Q: What does PBEsol on rescaled RPBE geometries give for vacancy-trapped bromine in cobalt (Co) (Fm-3m, #225) (ferromagnetic, vacancies in equilibrium, under 1 bar each of HBr and H2, if no compound forms) (remark: not checked against measurements)?
A: The base-10 logarithm of the solid solubility of bromine at 100 °C in atoms per matrix atom is -43.9, the base-10 logarithm of the solid solubility of bromine at 400 °C in atoms per matrix atom is -26.2 and the base-10 logarithm of the solid solubility of bromine at 800 °C in atoms per matrix atom is -18.0.

Q: What does DFT-r2SCAN give for N on O's site next to Ta on Hf's site in monoclinic HfO2 (P21/c) (in its lowest form at each charge) (remark: the pair may not be bound; the supercell may bias an open shell's anisotropy; not checked against measurements)?
A: The lowest diagonal component of the elastic dipole tensor in its principal axes, for charge state +3 and a Fermi level at the valence band edge (positive if it swells the crystal) is -5.1 eV, the intermediate principal value of the force dipole tensor (elastic dipole, positive for dilation of the crystal) in the +3 charge state, EF at the valence band top is 0.9 eV and the highest elastic dipole principal value for the defect with charge +3, Fermi level at the top of the valence band (expansion positive) is 9.0 eV.

Task: estimate the DFT-r2SCAN result for niobium phosphide (NbP) (I4_1md, #109) (NbAs-type structure, in tension along [001], other stresses relaxed).
Answer: transverse strain perpendicular to the loading direction and to [100] at 1% tensile strain -0.2 %, transverse strain perpendicular to the loading direction and to [100] at 2.5% tensile strain -0.6 %, transverse strain perpendicular to the loading direction and to [100] at 5% tensile strain -1.2 %, transverse strain perpendicular to the loading direction and to [100] at 7.5% tensile strain -1.8 %, transverse strain perpendicular to the loading direction and to [100] at 10% tensile strain -2.4 % and transverse strain perpendicular to the loading direction and to [100] at 12.5% tensile strain -2.9 %

Task: estimate the HSE06//r2SCAN+rVV10 result for the removal of one surface atom as SiBr4(g) on 4H-SiC(0001), with one H on each top Si atom, after replacing 9.2 H per nm² by Br (0.98 nm² cell) (remark: not checked against measurements; a rebuilt layer, which a real surface needn't reach; an upper bound; on the hexagonally stacked one of this polytype's two terraces).
Answer: lowest-energy removal cost among the sites examined, any ligands taken off the surface 3.55 eV

Task: estimate the DD-PBE0 on HSE06 geometries result for the H–Al complex (H_i–Al_Zr) in m-zirconium dioxide (charge -1, spin 1/2, about C1 symmetry, nucleus: Zr with 7 O at 2.05 to 2.30 Å, 5.79 Å from the atom with the most spin) (remark: not checked against measurements; this charge is never the stable one).
Answer: quadrupolar coupling constant of ⁹¹Zr -24.8 MHz

Task: estimate the DFT-HSE06 result for Cd at the Al position (Cd_Al) in B3 aluminum phosphide (with the pure elements as reservoirs) (remark: not checked against measurements).
Answer: formation energy (EF = Eg/2) 1.89 eV, lowest-formation-energy charge state at midgap -1 e, defect formation energy at the valence band maximum (q = 0) 2.45 eV and defect formation energy at the valence band maximum (q = -1) 3.04 eV

Q: What does harmonic transition-state theory on rev-vdW-DF2 give for the reaction TaCp(CO)3* → TaCp(CO)2* + CO* on N-terminated ε-TaN(10-11) (remark: this method missed its lab check on barriers; the saddle has no imaginary mode on a rigid slab; an earlier saddle may be higher)?
A: The 200 °C forward rate constant, log10(k/s⁻¹) is 10.4, the 300 °C forward rate constant, log10(k/s⁻¹) is 10.9 and the 400 °C forward rate constant, log10(k/s⁻¹) is 11.3.

Q: What does DFT-HSE06 give for the Zr–F complex (Zr_La–F_O) in A-type lanthana (in its lowest form at each charge) (remark: not checked against measurements)?
A: The lowest eigenvalue of the elastic dipole tensor in charge state 0 (positive for lattice expansion) is -2.2 eV, the intermediate principal elastic dipole component, charge 0 (sign convention: positive = expansive) is 1.2 eV and the largest principal value of the elastic dipole tensor in charge state 0 (positive for lattice expansion) is 3.5 eV.

Task: estimate the HSE06-D3(BJ)//r2SCAN+rVV10 with a ωB97M-V cluster correction result for the reaction O-SiH2(NEt2)* + H2O2 → O-SiH2(OOH)* + HNEt2 (co-reactant's ligand exchange; following O-H* + SiH2(NEt2)2 → O-SiH2(NEt2)* + HNEt2; the grafted Si is bonded to one O of the surface) on α-cristobalite SiO2(101) surface with 4.9 single silanol groups/nm² (1.63 nm² cell) (remark: not checked against measurements; other bonds change too).
Answer: energy of reaction ΔEr (reactants and products both separated) -0.27 eV, relative energy of the adsorbed product state before desorption (separated reactants = 0) -1.03 eV and energy required to desorb the gaseous product 0.75 eV

Q: What does LAK ΔSCF on r2SCAN geometries give for an O atom (neighbours Ga at 1.86 Å (which has 4 O), Ga at 1.88 Å (4 O), Zn at 1.90 Å (4 O)) in amorphous In-Ga-Zn-O (In:Ga:Zn = 1:3:6) (defect-free, quenched sample 5) (remark: not checked against measurements; a learned potential made the glass)?
A: The ΔEB(O 1s) with respect to the pristine-film O average is 0.68 eV.

Task: estimate the r2SCAN+rVV10//rev-vdW-DF2 result for the reaction AlH(CH3)2* → AlH(CH3)* + CH3* on Al-terminated RuAl(100) precovered with 2.5 (EtCp) per nm² (1.61 nm² cell) (remark: the same calculation in rev-vdW-DF2 missed its lab check on clean surfaces' barriers; the layer rearranges into a higher form than its reference, and a lower one may exist; the barrier may be too high, as the path starts above the reactants' lowest state; the search may have missed a lower arrangement of the layer; the barrier may be too low, as DFT didn't follow the whole path).
Answer: activation energy (Ea) relative to the adsorbed reactant state 2.10 eV and Ea,rev (from separately adsorbed products) 1.48 eV

Task: estimate the r2SCAN+rVV10//rev-vdW-DF2 result for the reaction AlI2* + NiCl2* → AlClI2* + NiCl* on Al-terminated Ni2Al3(10-11) (remark: the same calculation in rev-vdW-DF2 missed its lab check; close to its periodic image, so may depend on the cell's size; the barrier may be far too high, as the top wasn't joined to the reactant; no saddle, as the path falls straight to the products).
Answer: ΔE_max of the proposed path vs. separately adsorbed reactants 0.52 eV

Q: What does PBEsol ΔSCF on r2SCAN+rVV10 geometries give for a surface Zn atom (bonded to 3 O, and to O of the adsorbate; 1.4 Å below the adsorbate-free surface's top heavy atom) beside the adsorbed product of the step OH* + MeOH → OMe* + H2O on hydroxylated wz-ZnO(0001) (5.6 μ-OH nm⁻²) (coverage 0.92 per nm²) (remark: the slab has an unscreened polarization field; the slab's own field lowers the top's lines by roughly 0.2 eV against the substrate's; the product may have lower forms)?
A: The Zn 2p3/2 relative binding energy (substrate line set to zero) is 0.20 eV.

Task: estimate the r2SCAN with semicore states result for an O atom (bonded to 1 In and 2 Ga at 1.89 to 2.10 Å) in amorphous In-Ga-Zn-O (In:Ga:Zn = 1:4:1) (defect-free, quenched sample 4) (remark: such values missed their lab check; a learned potential made the glass).
Answer: ¹⁷O C_Q 4.32 MHz

Q: What does LAK on r2SCAN geometries give for a Zn atom (bonded to 4 O; 3.98 Å from the defect) at an O vacancy with one H 3.5 Å away (charge -1; as H on metal; the missing O was bonded to 2 Ga and 1 Zn; the metals nearest to the vacant site are Ga at 1.3 Å, Ga at 1.8 Å, Zn at 2.1 Å, Ga at 3.2 Å and Ga at 3.5 Å) in amorphous oxide of Ga and Zn in the atomic ratio 2:1 (remark: such values missed their lab check; a learned potential made the glass; metals trap two of the electrons)?
A: The ⁶⁷Zn NQCC (C_Q) is 37.4 MHz.

Task: estimate the ωB97X-D3(BJ) result for the reactant complex of the gas-phase protolysis Rh(acac)(cod) + CH3CH(CH3)OH → Rh(CH3CH(CH3)O)(cod) + Hacac (singlet; Hacac: acetylacetone (enol), acac: acetylacetonate, cod: 1,5-cyclooctadiene).
Answer: entropy difference ΔS vs. free reactants (298 K, 1 bar) -171.0 J/(mol K) and net Hirshfeld charge on the first reactant moiety 0.07 e

Q: What does LAK with a full core hole on r2SCAN geometries give for an O atom (neighbours Ga at 1.94 Å (which has 4 O), In at 2.13 Å (5 O), In at 2.17 Å (4 O), In at 2.24 Å (6 O)) in amorphous In-Ga-Zn oxide (In:Ga:Zn = 3:2:1) (defect-free, quenched sample 2, 1 eV broadening, energy scale calibrated to ZnO's measured peak) (remark: such values missed their lab check; a learned potential made the glass)?
A: The X-ray absorption onset E_onset at the O K edge (0.25 Mb criterion) is 532.30 eV, the spectral centroid Ec of the oxygen K-edge absorption in the range 528 to 548 eV is 538.33 eV, the 1st peak energy in O K-XANES (of 3 peaks) is 533.7 eV, the photon energy of O K-edge absorption peak 2 of 3 is 537.6 eV and the energy of the 3rd of 3 peaks in the O K-edge XAS spectrum is 544.7 eV.

Q: What does rev-vdW-DF2 give for the reaction Ru(C6H6)(chd)* + O* → Ru(cyclo[CCHCHCHCHCH])(chd)* + OH* on Ru(10-15) precovered with 5.9 O per nm² (1.69 nm² cell, chd: 1,3-cyclohexadiene) (remark: this method missed its lab check on clean surfaces' barriers; the layer rearranges into a higher form than its reference, and a lower one may exist; the search may have missed a lower arrangement of the layer; the clean surface's cell may differ in width)?
A: The change in transition-state energy from the clean surface, with both energies relative to the gas is 1.66 eV.

Task: estimate the one-shot HSE06 on r2SCAN+rVV10 orbitals and geometries result for a free-standing Hf0.5Zr0.5O2 slab (parent phase: tetragonal P42/nmc, orientation: (112), cation layers: 8) (indexed on a 3.6 × 3.6 × 5.2 Å cell, Hf and Zr in alternate planes, with 3 HCl taken up on each face per 37 Å² cell) (remark: not checked against measurements; it may have no barrier to the lower form; sensitive to the arrangement of H; only metastable; the k-mesh can miss a band edge).
Answer: electron affinity Eea of the termination with the higher vacuum energy, using the bulk conduction band edge 3.70 eV and χ (bulk CBM, lower-E_vac side) 3.55 eV

Task: estimate the rev-vdW-DF2//r2SCAN+rVV10 result for the reaction MgI* + F* + SiI4(g) → MgI2* + SiFI3(g) at a top Mg atom (originally bonded to 5 F) on MgF2(110) facet (1.58 nm² cell) (remark: not checked against measurements; a state may be metastable).
Answer: reaction energy of the ligand uptake step 0.87 eV

Q: What does r2SCAN+rVV10 give for the etch step (*N)2(*NH)SiF + HF(g) → (*N)2SiF2···*NH2 (HF adding across the Si-N back bond (to *NH); biaxially strained by -2%) on β-Si3N4(0001) with 6.0 × 10¹⁴ NH2/cm² and 6.0 × 10¹⁴ NH/cm² (1.44 nm² cell)?
A: The ZPE correction to Ea (adsorbed state → TS) is 0.04 eV and the ΔE_ZPE of adsorption into the pre-reaction state is 0.05 eV.

Task: estimate the HSE06-D3(BJ)//r2SCAN+rVV10 with a ωB97M-V cluster correction result for the reaction GeCl4(g) + H* → GeCl3* + HCl(g) (exchange with a surface group; the two bonds swap partners) at a surface Si atom on Si(111) surface with H termination (1.15 nm² cell) (remark: not checked against measurements).
Answer: surface reaction barrier from the adsorbed reactant, E_act 2.52 eV, ΔE‡ measured from the infinitely separated reactants 2.12 eV, barrier for the back reaction of the adsorbed products 2.65 eV and energetic span of the reaction path, desorption included (largest rise from any state to a later one) 2.52 eV

Q: What does r2SCAN-D4/SMD//B3LYP-D4 give for Si-N cleavage by aqueous HF/H3PO4 in a Si(CH3)(NH2)2-NHSiH3 cluster representing SiCN (3 further explicit waters, etchant at 1 mol/L, its parts already together, an alternative to the lowest path found, associative path) (remark: this method missed its lab check; ωB97M-V's Si-N barriers are far below those from measured etch rates)?
A: The ΔG‡ at 25 °C (maximum rise in G from the reactants or any prior minimum) is 45.5 kJ mol⁻¹.

Q: What does DFT-r2SCAN give for an O atom (bonded to 1 In and 2 Zn; 1.42 Å from the defect) at interstitial H (charge +1; as a hydroxyl; nearest metals Zn at 2.4 Å, Zn at 2.4 Å, Zn at 2.5 Å, Zn at 2.6 Å and In at 2.6 Å) in amorphous oxide of In and Zn in the atomic ratio 1:2 (remark: such values missed their lab check; a learned potential made the glass)?
A: The ¹⁷O C_Q is 2.44 MHz and the η (EFG) is 0.64.

Q: What does LAK on r2SCAN geometries give for an O atom (bonded to 1 In and 3 Zn; 3.44 Å from the defect) at an O vacancy (charge +2; the missing O was bonded to 2 In and 2 Zn; nearest metals In at 2.4 Å, In at 2.4 Å, Zn at 2.6 Å, Zn at 3.4 Å and Zn at 3.5 Å) in amorphous In-Ga-Zn-O (In:Ga:Zn = 2:1:3) (remark: such values missed their lab check; a learned potential made the glass)?
A: The ¹⁷O C_Q is 2.82 MHz.

Task: estimate the B3LYP-D4/C-PCM with no outer waters result for the [Sn(HPO4)(OH)(H2O)]⁻ anion in water (distorted trigonal pyramidal, singlet, ligand bound by 1 phosphoryl O, protonated at phosphoryl O; ligand, in any protonation state: phosphate).
Answer: maximum harmonic vibrational wavenumber 3801 cm-1

Q: What does optB86b-vdW on r2SCAN geometries give for Zn solute in vanadium nitride (VN) (P-6m2, #187) (rich limits set by the pure elements or spontaneous vacancies, ignoring other compounds) (remark: not checked against measurements; a structure wasn't relaxed in its final electronic state)?
A: The Q_int (equilibrium, V-rich, from the most stable site) is 7.28 eV and the Q_int (equilibrium, N-rich, from the most stable site) is 10.01 eV.

Task: estimate the DFT-HSE06 result for Ti on Ga's site next to interstitial H in beta-Ga2O3 (C2/m) (charge +1, spin 1/2, on the Ga site with 6 O at a mean 2.00 Å, about C1 symmetry, nucleus: O with 2 Ga at 1.83 to 1.93 Å and 1 Ti at 1.99 Å, 1.99 Å from the atom with the most spin).
Answer: p-orbital spin population in the atom's PAW sphere -0.002 electrons

Q: What does HSE06 (partly with r2SCAN force constants) + T-matrix and Boltzmann transport give for Li at the In position (Li_In) in bixbyite indium(III) oxide (C2-symmetric In site, charge +1, 1 unpaired electron, no free-carrier scattering, 1e20 defects/cm³) (remark: the same calculation in r2SCAN missed its lab check on dopants that give free carriers; leaves out scattering by the defect's spin or reorientation; rough, as an atom is too loosely held to be harmonic)?
A: The κ_lat at 300 K with the defects modeled as pure mass disorder is 12.2 W m-1 K-1.

Q: What does DFT-r2SCAN give for niobium nitride (NbN) (Fm-3m, #225) (in shear on (001) along [100], other stresses relaxed) (remark: in r2SCAN the structure is unstable, or nearly so, even before it's strained)?
A: The strain normal to the shear plane at 11.4% shear strain is 0.1 %, the strain normal to the shear plane at 11.8% shear strain is 0.1 %, the strain normal to the shear plane at 12.2% shear strain is 0.1 % and the strain normal to the shear plane at 14% shear strain is 0.1 %.

Task: estimate the r2SCAN+rVV10 result for one He atom in glassy GeO2 (at one cell's lowest site, centred 3.26 Å from the nearest atom of the undisturbed glass, closest contact He to O 3.26 Å) (remark: not checked against measurements; a learned potential made the glass).
Answer: dissolution energy (referenced to the free gas, negative if favorable) -0.05 eV and ZPE correction to the solution energy 0.01 eV

Task: estimate the transition-state theory on PBEsol with r2SCAN+rVV10's prefactor result for isolated Sb(ads) at step B (triangular microfacet) of Cu(111) (remark: the same calculation in r2SCAN+rVV10 missed its lab check on barriers; only a scale, as the barrier is under 3 kT).
Answer: hop frequency per pathway on the terrace at 25 °C 4e+11 s⁻¹, hop frequency per pathway on the terrace at 100 °C 5.3e+11 s⁻¹, hop frequency per pathway on the terrace at 250 °C 7.3e+11 s⁻¹ and hop frequency per pathway on the terrace at 400 °C 8.7e+11 s⁻¹